DFT results

[DFT-HSE06] β-Ga2O3 in C2/m, Be on Ga's site next to Hf on Ga's site, charge +1, spin 1/2, on the Ga site with 4 O at a mean 1.84 Å and the Ga site with 6 O at a mean 2.00 Å, about C1 symmetry: total spin-up minus spin-down population of the Be atoms = -0.01 electrons, total spin-up minus spin-down population of the Ga atoms = -0.01 electrons, total spin-up minus spin-down population of the Hf atoms = 0.00 electrons, total spin-up minus spin-down population of the O atoms = 1.02 electrons